## NiAu4Ag in P4/mmm, +3% shear strain between [100] and [001]
DFT (PBEsol) results
density of states within about 0.2 eV of the Fermi level: 0.465 states/eV per atom
energy relative to the unstrained cell: 2.457 meV/atom
shear stress: 1.678 GPa

## TiV in Imma
SOGGA results
density of states within about 0.2 eV of the Fermi level: 1.548 states/eV per atom
mean Fermi velocity: 2.354 10⁵ m/s

## Ag5AuCu2 in I4/mmm
DFT (PBEsol) results
density of states within about 0.2 eV of the Fermi level: 0.278 states/eV per atom
shear modulus (Hill average): 43.21 GPa
Young's modulus (Hill average): 117.1 GPa
elastic constant C11: 210.3 GPa
elastic constant C12: 76.62 GPa
elastic constant C13: 117.7 GPa

## LiAgZnIn in F-43m, lattice fixed to that of PdAgZnIn
rMGGAC results
density of states within about 0.2 eV of the Fermi level: 0.228 states/eV per atom
mean Fermi velocity: 12.99 10⁵ m/s

## AgZrZn2 in Amm2, on the lattice of MgZrZn2
DFT (PBEsol) results
density of states within about 0.2 eV of the Fermi level: 0.613 states/eV per atom
mean Fermi velocity: 3.801 10⁵ m/s
Drude plasma energy (mean over directions): 3.835 eV
resistivity times mean free path, ρλ (mean over directions): 14.82 10⁻¹⁶ Ω m²

## MgGePAs in R3m
N12 results
density of states within about 0.2 eV of the Fermi level: 0.088 states/eV per atom

## VNb2CN2 in I4/mmm, on the lattice of TiNb2CN2
DFT (PBEsol) results
density of states within about 0.2 eV of the Fermi level: 0.577 states/eV per atom

## AuCu3Zn4 in P4/mmm, [100]–[001] shear strain: +4.5%
HSE06 hybrid DFT results
density of states within about 0.2 eV of the Fermi level: 0.208 states/eV per atom

## VAu in Cmmm
AM05 results
density of states within about 0.2 eV of the Fermi level: 1.131 states/eV per atom
mean Fermi velocity: 2.497 10⁵ m/s

## W2VSi2C5 in P3m1
DFT (PBEsol) results
density of states within about 0.2 eV of the Fermi level: 0.365 states/eV per atom

## GePtO4 in Cmmm, lattice fixed to that of SnPtO4
r2SCAN meta-GGA results
density of states within about 0.2 eV of the Fermi level: 0.114 states/eV per atom

## In3AlNSb3 in Cm
DFT (PBEsol) results
density of states within about 0.2 eV of the Fermi level: 0.332 states/eV per atom